First-principles data

formula  space group  theory  remark  result
MoNiIrSi2  #11  r²SCAN  -  atomic volume 13.4 Å³/atom
Sr2FeCrO5  #194  r²SCAN+U  -  atomic volume 14.6 Å³/atom
Lu4O5  #5  r²SCAN  -  atomic volume 15.4 Å³/atom
Al2IrO5  P21/c  r²SCAN  the magnetic order is undecided  magnetization M 0.03 Bohr magnetons per atom
Pb5Se4Cl2  #12  r²SCAN+rVV10  -  calculated smallest direct gap 1.04 eV
BiVO3  Cc  r²SCAN+U  -  atomic volume 12.4 Å³/atom
K4Cr4Te7Se  #160  r²SCAN+rVV10  -  ΔEf -0.77 eV per atom
B3AsO6  #146  r²SCAN+rVV10  -  magnetization M 0.00 Bohr magnetons per atom
ScRhCu2  #11  r²SCAN  -  calculated bandgap 0.00 eV
GdIn3O6  #5  r²SCAN  -  mass density 7.21 g/cm³; energy above the convex hull of competing phases 32 meV atom⁻¹; cohesive energy Ec 5.12 eV per atom
Eu3Cu2Se4  #12  r²SCAN  -  atomic volume 23.6 Å³/atom
AlSi2C2N(11-20) surface  #186  r²SCAN  -  surface energy γ 2.75 J m-2
CrO  P42/mmc  r²SCAN+U  -  maximum magnetic moment on an individual atom 2.87 μB; μ0M 0.00 T; min(E_non-FM) − EFM -274.9 meV per magnetic atom
Sc2S3  #70  r²SCAN+rVV10  -  rigidity modulus 43 GPa; Young's modulus (Y) 106 GPa
Mn2SiC  P63/mmc  r²SCAN  -  magnetization M 0.00 Bohr magnetons per atom
ReSi18N30H11  P1  r²SCAN  -  mass density 3.01 g/cm³; energy above the convex hull of competing phases 44 meV atom⁻¹; cohesive energy Ec 5.31 eV per atom
Ti2OSe2  P-3m1  r²SCAN+rVV10  the magnetic order is undecided  magnetization M 0.00 Bohr magnetons per atom
RhOSe  #62  r²SCAN+rVV10  -  mass density 7.20 g/cm³; energy above the convex hull of competing phases 64 meV atom⁻¹; cohesive energy Ec 4.49 eV per atom
La4CuO7  #12  HSE  -  atomic volume 15.1 Å³/atom
Er2Mn3Rh4B6  #166  r²SCAN  -  atomic volume 12.2 Å³/atom
SrV3NSe4  #59  r²SCAN  -  maximum magnetic moment on an individual atom 1.56 μB; μ0M 0.00 T; min(E_non-FM) − EFM -20 meV per magnetic atom
CuGa2Si2  #13  r²SCAN  -  ΔEf -0.01 eV per atom
NbOF  #166  r²SCAN  -  ΔEf -2.58 eV per atom
V2CuSn  P42/mmc  r²SCAN  -  ΔEf -0.04 eV per atom
NaCo3Ru4O12  #204  r²SCAN  -  magnetization M 0.00 Bohr magnetons per atom
Cu3VO5  #10  r²SCAN+U  the magnetic order is undecided  magnetization M 0.11 Bohr magnetons per atom
CoP2  #14  r²SCAN  -  magnetization M 0.00 Bohr magnetons per atom
Ti2GaB2(11-20) surface  #187  r²SCAN  -  work function 3.73 eV
Co2Fe6VO8(PO4)3  #5  r²SCAN+U  -  maximum magnetic moment on an individual atom 3.95 μB; μ0M 0.00 T; min(E_non-FM) − EFM -66 meV per magnetic atom
AgZn5C3  #183  r²SCAN  -  ΔEf 0.12 eV per atom
BeScON  #156  r²SCAN  -  magnetization M 0.00 Bohr magnetons per atom
Bi2PdHfSe6  #123  r²SCAN+rVV10  -  ΔEf -0.43 eV per atom